Calculated properties

At the GAM level, monoclinic Na2AgBiS4 (P2) shows a DOS within ~0.4 eV of EF of 0.420 states/eV per atom.

According to DFT-r2SCAN, orthorhombic RhIn2 (Pnma) has a DOS within ~0.4 eV of EF of 0.355 states/eV per atom and an energy relative to the Fm-3m phase of -2.07 meV per atom.

According to OFR2, monoclinic Ag2CuAu9 (C2/m) has a DOS within ~0.4 eV of EF of 0.275 states/eV per atom.

At the rev-vdW-DF2 level, trigonal Hf3SnSe3Te5 (P3m1) (pressurized to 3 GPa) shows a DOS within ~0.4 eV of EF of 0.319 states/eV per atom.

At the DFT-r2SCAN level, monoclinic In4CdS3 (P2/c) shows a DOS within ~0.4 eV of EF of 0.265 states/eV per atom.

At the OFR2 level, trigonal TaNb6MoC4 (P3m1) shows a DOS within ~0.4 eV of EF of 0.433 states/eV per atom.

At the DFT-PBEsol level, hexagonal Sb3Te4 (P6_3/m) shows a DOS within ~0.4 eV of EF of 0.533 states/eV per atom.

At the TM level, triclinic TaMo4Se10 (P1) shows a DOS within ~0.4 eV of EF of 0.351 states/eV per atom.